Simulation summary

amorphous Ga-Zn oxide (Ga:Zn = 1:1), Zn atom (bonded to 4 O; 2.36 Å from the defect) at interstitial H (charge -1; as a hydroxyl; nearest metals Zn at 2.2 Å, Zn at 2.4 Å, Ga at 2.5 Å, Ga at 3.0 Å and Ga at 3.0 Å) by LAK on r2SCAN geometries (remark: such values missed their lab check; a learned potential made the glass; metals trap two of the electrons; includes a lasting rearrangement of the glass) -> C_Q (e²qQ/h) of ⁶⁷Zn 14.0 MHz
amorphous indium zinc oxide with an atomic In:Zn ratio of 1:5, Zn atom (bonded to 4 O at 1.94 to 2.05 Å) (the lower in coupling of 2 such), pristine, quenched model 3 by LAK on r2SCAN geometries (remark: such values missed their lab check; a learned potential made the glass) -> C_Q (e²qQ/h) of ⁶⁷Zn -16.3 MHz
a-InGaZnO (In:Ga:Zn = 1:3:6), Zn atom (bonded to 4 O at 1.89 to 2.07 Å), pristine, quenched model 7 by r2SCAN with semicore states (remark: such values missed their lab check; a learned potential made the glass) -> C_Q (e²qQ/h) of ⁶⁷Zn 16.0 MHz
amorphous indium zinc oxide with an atomic In:Zn ratio of 1:3, Zn atom (bonded to 4 O; to 5 O without the defect; 3.76 Å from the defect) at interstitial H (charge -1; as H on metal; nearest metals Zn at 1.6 Å, Zn at 1.7 Å, Zn at 2.0 Å, Zn at 2.6 Å and Zn at 3.4 Å) by r2SCAN (remark: such values missed their lab check; a learned potential made the glass; usually not the lowest form at this charge) -> C_Q (e²qQ/h) of ⁶⁷Zn -18.9 MHz, EFG tensor asymmetry 0.26
amorphous indium zinc oxide with an atomic In:Zn ratio of 1:2, Zn atom (bonded to 4 O; 3.61 Å from the defect) at interstitial H (charge -1; as H on metal; nearest metals Zn at 1.7 Å, Zn at 1.8 Å, In at 2.9 Å, Zn at 3.0 Å and Zn at 3.2 Å) by LAK on r2SCAN geometries (remark: such values missed their lab check; a learned potential made the glass; usually not the lowest form at this charge) -> C_Q (e²qQ/h) of ⁶⁷Zn -15.2 MHz
amorphous gallium zinc oxide with an atomic Ga:Zn ratio of 1:5, Zn atom (bonded to 4 O; to 5 O without the defect; 2.28 Å from the defect) at an O vacancy holding one H (charge -1; as H on metal; the missing O was bonded to 1 Ga and 3 Zn; nearest metals Ga at 1.7 Å, Zn at 1.8 Å, Zn at 2.3 Å, Zn at 2.6 Å and Zn at 3.1 Å) by LAK on r2SCAN geometries (remark: such values missed their lab check; a learned potential made the glass; it may ionize in a larger cell; metals trap two of the electrons, and in HSE06 such forms are almost never as stable as charge +1) -> C_Q (e²qQ/h) of ⁶⁷Zn 23.2 MHz
amorphous In-Ga-Zn oxide (In:Ga:Zn = 2:1:3), Zn atom (bonded to 4 O; 3.66 Å from the defect) at an O vacancy (charge +2; the missing O was bonded to 1 In, 1 Ga and 2 Zn; nearest metals Zn at 2.1 Å, Zn at 2.3 Å, In at 2.4 Å, Ga at 2.4 Å and Zn at 3.3 Å) by r2SCAN (remark: such values missed their lab check; a learned potential made the glass) -> C_Q (e²qQ/h) of ⁶⁷Zn 15.9 MHz, EFG tensor asymmetry 0.80
amorphous gallium zinc oxide with an atomic Ga:Zn ratio of 1:2, Zn atom (bonded to 4 O; 3.60 Å from the defect) at an O vacancy holding two H (charge 0; as two H on metals; the missing O was bonded to 1 Ga and 3 Zn; nearest metals Ga at 1.8 Å, Zn at 2.1 Å, Zn at 2.2 Å, Zn at 3.1 Å and Zn at 3.2 Å) by HSE06 on r2SCAN geometries (remark: such values missed their lab check; a learned potential made the glass; includes a lasting rearrangement of the glass) -> C_Q (e²qQ/h) of ⁶⁷Zn -17.7 MHz